| Compound | Space group | Case | Functional | Remark | Shortest Mo–Te separation, defect charge 0 [Å] | Mo displacement from the ideal lattice site, charge state 0 [Å] |
|---|---|---|---|---|---|---|
| alpha-As2Te3 | C2/m | Mo on As's site, on the 4i site with 6 Te neighbours at a mean 2.87 Å | DD-RSH-CAM | this charge state isn't settled | 2.76 | 0.17 |
| rhombohedral Sb2Te3 | - | Mo-on-Sb substitution (MoSb) | HSE06 | - | 2.83 | 0.25 |